r²SCAN+rVV10 run on OH adsorption on Si(100)-2×1 with a single Br on each atom of every dimer, non-dissociative adsorption, θ = 0.85 nm⁻² (remark: a bond of the surface opens) finished: shortest bond from adsorbate O to surface Si = 1.64 Å, shortest hydrogen bond (O-H···Br, from the adsorbate's H to the acceptor) = 2.26 Å, largest change in O-H bond length on adsorption = -0.003 Å
rev-vdW-DF2 run on OH adsorbed on Si-terminated Mo3Si(110) precovered with 14.8 O per nm², 1.35 nm² cell (remark: the surface itself rearranges; the layer rearranges into a higher form than its reference, and a lower one may exist; the layer has a lower arrangement that the search missed) finished: shortest bond from adsorbate O to surface Si = 1.61 Å, O-H bond length within the adsorbate = 0.97 Å